compound & space group & system & theory & E(+/0) - E_VBM [eV] & E_CBM - E(+/0) [eV] & E(0/−) - E_VBM [eV] & E_CBM - E(0/−) [eV] \\
\hline
BaZr(BO3)2 & R-3 & Si on B's site & HSE06 hybrid DFT & 3.70 & 2.36 & 4.08 & 1.97 \\
gamma-GaSe & R3m & Br on Se's site, site 3a at 0 0 0.29 & HSE06 hybrid DFT & 1.33 & 0.50 & 1.37 & 0.46 \\